Calculated properties

r2SCAN+rVV10 gives the band of the Si-O stretch of OH bonded to Si (mixed with the motion of the slab's own bonds; the higher in wavenumber of 2 such; 2 modes per cell) at the reacting site after the step O-SiMe3* + AlMe3 → O-AlMe2* + SiMe4 (earlier: SiMe3(NMe2) binds at O-H and loses NMe2 as HNMe2) on OH-terminated α-cristobalite SiO₂(101) with 4.9 single Si-OH groups per nm² (lateral cell size 1.6 nm²) (remark: such values missed their lab check in r2SCAN+rVV10; the product may have lower forms) a harmonic vibrational frequency of the band's lowest mode of 965 cm^-1 and a harmonic frequency ω of the band's highest-frequency mode of 983 cm^-1.